crystal  space group  system  method  calculated smallest direct gap [eV]
LiCoOSe  R3m  at 6 GPa  DFT-PBEsol  0.540
Ta3SbO10  Pm  -  PBE0@PBE  4.696